Computed values

Task: estimate the HSE06 on r2SCAN geometries result for Na interstitial at a threading edge dislocation in GaN (gallium mononitride) [P6₃mc, no. 186] (Burgers vector 1/3⟨11-20⟩, line along [0001], glide plane (1-100), core structure: 8 ring, one defect per 10.4 Å of line) (remark: the same calculation in r2SCAN missed its lab check in Si; the clean core has a lower form, which was corrected for; the core shifts or is rebuilt, so it depends on the defects' spacing).
Answer: binding energy to the dislocation (positive = attractive) at a Fermi level 0.65 eV above the VBM 3.87 eV and binding energy to the dislocation (positive = attractive) at a Fermi level 2.84 eV above the VBM 5.15 eV

Task: estimate the r²SCAN result for a C vacancy in the core of a perfect screw dislocation in SiC (carborundum) [F4̄3m, no. 216] (Burgers vector 1/2⟨110⟩, line along ⟨110⟩, core structure: glide set, reconstructed with a double period, one defect per 12.3 Å of line) (remark: this method missed its lab check in Si; may include the metastable core's own relaxation).
Answer: binding energy to the dislocation in charge state +2 (positive = attractive) 2.34 eV, binding energy to the dislocation in charge state +1 (positive = attractive) 2.96 eV and binding energy to the dislocation in charge state 0 (positive = attractive) 3.44 eV

Task: estimate the dielectric-dependent r2SCAN hybrid on r2SCAN geometries result for Ni_In at the P core of the 30° Shockley partial dislocation in InP (indium monophosphide) [F4̄3m, no. 216] (Burgers vector 1/6⟨112⟩, line along ⟨110⟩, glide plane (111), core structure: glide set, with its core atoms paired along the line, one defect per 16.7 Å of line) (remark: the same calculation in r2SCAN missed its lab check in Si; includes the potential of a charged line, which depends on the cell).
Answer: binding energy to the dislocation in charge state -1 (positive = attractive) 0.47 eV

Task: estimate the HSE06 on r2SCAN geometries result for N_As at the Ga core of the 30° Shockley partial dislocation in GaAs (gallium monoarsenide) [F4̄3m, no. 216] (Burgers vector 1/6⟨112⟩, line along ⟨110⟩, glide plane (111), core structure: glide set, with its core atoms paired along the line, one defect per 16.0 Å of line) (remark: the same calculation in r2SCAN missed its lab check in Si).
Answer: binding energy to the dislocation in charge state 0 (positive = attractive) 0.47 eV

Q: What does r²SCAN give for S substituting for As at the As core of a 90° Shockley partial in AlAs (aluminium arsenide) [F4̄3m, no. 216] (Burgers vector 1/6⟨112⟩, line along ⟨110⟩, glide plane (111), core structure: glide set, with the double-period reconstruction, one defect per 16.1 Å of line) (remark: this method missed its lab check in Si; includes the potential of a charged line, which depends on the cell)?
A: The defect–dislocation binding energy at midgap EF, q = -1 at the core and q = +1 in the bulk, positive for attraction is 1.09 eV and the binding energy to the dislocation in charge state +1 (positive = attractive) is 0.06 eV.

Q: What does r²SCAN give for H interstitial at the perfect 60° dislocation in Si (elemental silicon) [Fd3̄m, no. 227] (Burgers vector 1/2⟨110⟩, line along ⟨110⟩, glide plane (111), core structure: glide set, with a 5/7 ring and its core atoms paired along the line, one defect per 15.4 Å of line) (remark: this method missed its lab check)?
A: The binding energy to the dislocation (positive = attractive) at a Fermi level 0.21 eV above the VBM is 0.69 eV and the binding energy to the dislocation (positive = attractive) at a Fermi level 0.34 eV above the VBM is 0.82 eV.

Task: estimate the r²SCAN result for Zn substituting for Ga at the Ga core of a 90° Shockley partial in GaSb (gallium(III) antimonide) [F4̄3m, no. 216] (Burgers vector 1/6⟨112⟩, line along ⟨110⟩, glide plane (111), core structure: glide set, with the double-period reconstruction, one defect per 17.3 Å of line) (remark: this method missed its lab check in Si; includes the potential of a charged line, which depends on the cell).
Answer: binding energy to the dislocation (positive = attractive) at a Fermi level 0.07 eV above the VBM 0.04 eV and binding energy to the dislocation (positive = attractive) at a Fermi level 0.37 eV above the VBM -0.05 eV